Computed values

When CaBe2As2 [P-3m1] (+2% uniaxial strain along [0001], other dimensions held) is calculated with DFT (r2SCAN), the lowest zone-center optical phonon frequency (negative if imaginary) is 90.78 cm^-1. When TiTaSi$_{2}$ [Immm] is calculated with DFT-PBE, the density of states N(E) averaged over approximately E$_{F}$ ± 0.2 eV is 0.477 states/eV per atom and the mean magnitude of the group velocity on the Fermi surface is 5.530 10⁵ m/s. When CdSnO2 [P4/mmm] is calculated with DFT-PBE, the volume is 15.2 Å³/atom. When W$_{2}$MoTaS$_{8}$ [P$\bar{6}$m2] is calculated with GFN1-xTB (tight binding), the lowest zone-center optical phonon frequency (negative if imaginary) is 13.10 cm^-1. We ran PET-OMat-S (machine-learned potential) on molybdenum tetraboride (MoB$_{4}$) [Immm] and found that its formation energy is -0.13 eV atom⁻¹. When Ti$_{9}$Nb [P$\bar{6}$m2] (external pressure of 20 GPa) is calculated with DFT-PBEsol, the density of states N(E) averaged over approximately E$_{F}$ ± 0.2 eV is 1.115 states/eV per atom. We ran DFT-PBE on Na$_{6}$SbBi [P$\bar{6}$m2] (uniaxial strain ∥ [1$\bar{1}$00]: +1%, transverse dimensions constant) and found that its lowest zone-center optical phonon frequency (negative if imaginary) is 36.56 cm^-1. We ran DFT-PBE on TiCrN$_{2}$ [P4/mmm] and found that its total magnetic moment per atom is 0.61 μB per atom. We ran DFT-PBEsol on Ca4Bi2O [I4/mmm] (-1.5% uniaxial strain along [001]) and found that its strain energy per atom is 1.553 meV per atom and its uniaxial normal stress (compression negative) is -1.209 GPa. When Sr$_{3}$Zr$_{2}$SnO$_{9}$ [P4/mmm] (external pressure of 3 GPa) is calculated with HSE06@PBE, the computed min. direct gap is 5.172 eV. We ran SevenNet-l3i5 (machine-learned potential) on TiNbVN$_{3}$ [Imm2] (under uniaxial strain of +3% in the [100] direction) and found that its volume is 9.9 Å³/atom. When Sn3Ge2Pb [P3m1] is calculated with DFT-PBE, the density of states N(E) averaged over approximately E$_{F}$ ± 0.2 eV is 0.200 states/eV per atom. When Sc$_{5}$Al$_{2}$N$_{7}$ [R$\bar{3}$m] (+1.5% equibiaxial strain in (0001), other strain components zero) is calculated with PET-OMat-S (machine-learned potential), the strain energy per atom is 7.476 meV per atom and the mean in-plane stress σ$_{∥}$ (positive = tensile) is 7.304 GPa. When Al3 Mn2 Y1 [#191] is calculated with PET-OMat-S (machine-learned potential) (remark: without LO-TO splitting), the highest optical phonon frequency at Γ is 364 cm^-1. When SnAg$_{2}$Ga [Fm$\bar{3}$m] (external pressure of 12 GPa) is calculated with DFT-PBE, the volume is 18.0 Å³/atom. When GeSi$_{5}$N$_{8}$ [Pm] (biaxial ε$_{∥}$ = -1%, (010) plane) is calculated with PET-OMAD-S (machine-learned potential), the strain energy per atom is 3.381 meV per atom and the mean in-plane stress σ$_{∥}$ (positive = tensile) is -5.065 GPa.